The reaction SiMe3Cl → SiMe3* + Cl* (dissociative adsorption) on bare monoclinic HfO2(-111) (1.31 nm² cell) was studied in RPBE//r2SCAN+rVV10 (remark: r2SCAN+rVV10 missed its lab check on barriers; a lower path may exist), where its activation barrier relative to the adsorbed state equals 0.87 eV, its transition-state energy relative to the separated reactants equals 1.08 eV, its reverse reaction barrier equals 1.67 eV and its energetic span δE, max(E<sub>j</sub> − E<sub>i</sub>) with state j after state i equals 1.08 eV. Within rev-vdW-DF2, an ordered monolayer of the phosphonic acid C10H6F17O3P (R-PO(OH)2 → RPO3* + H2, R = 1H,1H,2H,2H-perfluorodecyl) on bare (110)-oriented tungsten surface (remark: this kind of calculation missed its lab check) is found to have a molecular areal density of lowest energy per molecule (candidates 2.36, 2.83 and 3.54) of 3.54 molecules/nm². The initial uptake of tetrakis(dimethylamido)hafnium after the inhibitor acetylacetone (enol) (100 Pa; a layer with a one-molecule gap in each cell wherever it stays) on bare W(110) vs. amorphous Si<sub>3</sub>N<sub>4</sub> (4.3 nm⁻² NH<sub>2</sub>, 4.3 nm⁻² NH) (partial pressure of the precursor: 10 Pa) was studied in transition-state theory on rev-vdW-DF2//r2SCAN+rVV10 (no better than guessing on published processes) (remark: this method missed its lab check on sticking probabilities; first steps on ideal surfaces, not a film's selectivity; one patch of a glass that a learned potential made; the slab has a lower form; this approach missed its lab check on selectivity; uptake on W(110) is rough), where its log10 uptake rate on W(110) minus log10 uptake rate on Si<sub>3</sub>N<sub>4</sub> at 150 °C equals -2.1, its log10 uptake rate on W(110) minus log10 uptake rate on Si<sub>3</sub>N<sub>4</sub> at 250 °C equals -1.7 and its log10 uptake rate on W(110) minus log10 uptake rate on Si<sub>3</sub>N<sub>4</sub> at 350 °C equals -1.5. Within r2SCAN-D4/SMD//B3LYP-D4, the cleavage of the Ga–As bond by HCl in water for the GaCl<sub>2</sub>(H<sub>2</sub>O)-AsH<sub>2</sub> cluster model of GaAs (1 M pre-complexed etchant, +3 explicit H2O, new metal-ligand bond forms first) (remark: this method missed its lab check; the change with temperature is unreliable; the metal has fewer neighbors than in many solids, so may react far more easily than its film; the metal may hold too few waters; ωB97M-V's barriers on metals are below measured ones) is found to have a log10 of the per-bond transition state theory rate in s⁻¹ at 80 °C with 1 M preformed etchant complex of 4.9.